{"compound": "Ba2Si", "space_group": "Pnma", "system": "(001) surface, ending in Ba over Si", "method": "r2SCAN", "Δz of surface Ba (positive away from the slab center) [angstrom]": -0.03}
{"compound": "Sc3Hf2Si4", "space_group": "P41212", "system": "(100) surface, ending in 2 Si over Sc", "method": "r2SCAN", "Δz of surface Si (positive away from the slab center) [angstrom]": -0.09}
{"compound": "stannite Cu2ZnSiTe4(101) surface", "system": "terminated by a half-occupied layer of Zn, with Te beneath", "method": "r2SCAN+rVV10", "Δz of surface Zn (positive away from the slab center) [angstrom]": -1.95}
{"compound": "orthorhombic Rb2AgCl3(101) surface", "space_group": "Pnma", "system": "Ag-terminated, with 2 Cl beneath", "method": "r2SCAN+rVV10", "Δz of surface Ag (positive away from the slab center) [angstrom]": -0.58}
{"compound": "rhombohedral ScFe6Ge4(0001) surface", "space_group": "R-3m", "system": "Ge-terminated, with 3 Fe beneath", "method": "r2SCAN", "Δz of surface Ge (positive away from the slab center) [angstrom]": 0.18}
{"compound": "Bi6TeO12", "space_group": "R-3", "system": "(11-20) surface, ending in Bi over O and O", "method": "r2SCAN", "Δz of surface Bi (positive away from the slab center) [angstrom]": -0.15}
{"compound": "marcasite-type RuTe2", "space_group": "Pnnm", "system": "(010) surface, ending in Te over Ru", "method": "r2SCAN", "Δz of surface Te (positive away from the slab center) [angstrom]": 0.02}
{"compound": "SrCa4O5", "space_group": "C2/m", "system": "(010) surface, ending in SrCa4O5 over SrCa4O5", "method": "r2SCAN", "Δz of surface Sr (positive away from the slab center) [angstrom]": 0.07, "Δz of surface Ca (positive away from the slab center) [angstrom]": -0.17}
{"compound": "orthorhombic MgNb2O4(010) surface", "space_group": "Pbcm", "system": "terminated by a half-occupied layer of Mg, with 2 O, 2 Nb, 2 O, Mg and 2 O beneath", "method": "r2SCAN", "Δz of surface Mg (positive away from the slab center) [angstrom]": -0.32}
{"compound": "monoclinic K(H2SO4)(HSO4)", "space_group": "P2_1/c", "system": "(001) facet, H-terminated, with O (out of KO2), a half-occupied layer of S2O2, 2 O, H, O, H, O, O, S, KO (out of KO2) and H beneath", "method": "r2SCAN", "Δz of surface H (positive away from the slab center) [angstrom]": 0.11}
{"compound": "AlVO4", "space_group": "C2221", "system": "(100) surface, ending in Al over 2 O", "method": "r2SCAN", "Δz of surface Al (positive away from the slab center) [angstrom]": -1.87}
{"compound": "FeB-type ThSi(101) surface", "system": "Th-terminated, with Th and Si beneath", "method": "r2SCAN", "Δz of surface Th (positive away from the slab center) [angstrom]": -0.29}
{"compound": "La5Si3", "space_group": "I4/mcm", "system": "(101) surface, ending in half a plane of La over La and Si", "method": "r2SCAN", "Δz of surface La (positive away from the slab center) [angstrom]": -0.40}
{"compound": "Sr2Bi2O2Se3", "space_group": "C2/m", "system": "(001) surface, ending in half a plane of Se over Bi", "method": "r2SCAN", "Δz of surface Se (positive away from the slab center) [angstrom]": -0.03}
{"compound": "hexagonal DyRh3B2(0001) surface", "space_group": "P6/mmm", "system": "terminated by a half-occupied layer of DyB2, with 3 Rh beneath", "method": "r2SCAN", "Δz of surface Dy (positive away from the slab center) [angstrom]": -0.06, "Δz of surface B (positive away from the slab center) [angstrom]": -0.36}
{"compound": "NiAs-type TiAs", "space_group": "P63/mmc", "system": "(10-10) surface, ending in As over 2 Ti", "method": "r2SCAN", "Δz of surface As (positive away from the slab center) [angstrom]": 0.00}